Computed values

Calculations on a Si vacancy with added 2 H near the interface of HfO2/SiO2 on Si(001) (3.0 Å into the Si from interface 1, the upper (001) face of Si against SiO2) with HSE06 (remark: one site in one model; not checked against measurements) yield a binding energy (positive if bound) relative to 2 separate atoms of interstitial H 6.5 Å into the Si (Fermi level at the CBM of Si) of 3.88 eV.